DFT results

| formula | symmetry | functional | lattice constant a [Å] | lattice constant c [Å] | density [g/cm³] | mean distance to the nearest neighbour [Å] | shortest distance between two atoms [Å] |
|---|---|---|---|---|---|---|---|
| RuPdSi4 | R-3m | DFT (PBE) | 4.047 | 20.00 | 5.617 | 2.456 | 2.434 |